Calculated properties

We ran r²SCAN+SOC on InGaAl4P2Sb4 (space group Cm) and found that its heat of formation is -0.3 eV/atom.
We ran B3LYP on GaAl2N2P (space group Cm) (+2.4% biaxial strain in the (100) plane, other dimensions held) and found that its theoretical smallest direct gap is 1.930 eV.
We ran HSE06 on LaAg3Al2 (space group P6/mmm) and found that its heat of formation is -0.3 eV/atom.
When HfTiMnIr (space group P4mm) is calculated with PBEsol, the mean density of states in a window of roughly ±0.2 eV centred on EF is 0.231 states/eV per atom, the mean Fermi velocity ⟨vF⟩ is 3.847 10⁵ m/s, the Voigt–Reuss–Hill shear modulus is 90.33 GPa, the Hill-averaged Young's modulus is 237.7 GPa, the C11 is 359.7 GPa and the C12 is 128.4 GPa.
We ran LDA on FrScTe2 (space group P63/mmc) and found that its heat of formation is -1.2 eV/atom.
We ran r2SCAN on Ca3AsBr3 (space group Pm-3m) and found that its lowest zone-center optical phonon frequency (negative if imaginary) is 45.38 cm⁻¹, its directionally averaged lattice thermal conductivity κL at room temperature is 2.840 W/m·K and its isotropic average of the lattice thermal conductivity tensor at room temperature in the absence of isotopic disorder is 2.869 W/m·K.
We ran HISS on LaLuCu2O2Se2 (space group P4mm) and found that its theoretical Eg is 2.6 eV.
When Ru3Sn2Si (space group Cmmm) is calculated with HSE06, the heat of formation is -0.3 eV/atom.